{"formula": "orthorhombic InCm₂SbO₇", "sg": "Imma, No. 74", "xc": "r2SCAN meta-GGA", "V/N [Å3/atom]": 14}
{"formula": "triclinic YPTeS₃", "sg": "P-1, No. 2", "xc": "r2SCAN+rVV10", "effective mass of electrons [m0]": 0.81}
{"formula": "tetragonal La₂RhPd₃As₄", "sg": "P-4m2, No. 115", "xc": "r2SCAN meta-GGA", "average imaginary part of the interband relative permittivity (800–2500 nm)": 35}
{"formula": "Ag3Se2", "sg": "C2/m", "xc": "r2SCAN meta-GGA", "silver 4d occupation number per atom": 9.8, "mean energy of the filled silver 4d states measured from the Fermi level [eV]": -4.08, "selenium 4p occupation number per atom": 4.8, "mean energy of the filled selenium 4p states measured from the Fermi level [eV]": -2.93}